Calculated properties

r2SCAN+rVV10 gives the (100) surface of CoPdSi [P4/nmm, #129] (10.5 Å film) an electron work function of 4.71 eV.

PBEsol predicts that the (100) surface of CrIr [Cmmm] (8.6 Å film) has an electron work function of 4.74 eV.

PBEsol gives the (100) surface of RuRhCo [I4mm, #107] (9.2 Å film) an electron work function of 4.67 eV.

PBEsol predicts that the (101) surface of CaLa4N4 [I4/m, #87] (8.9 Å film) has an electron work function of 2.35 eV.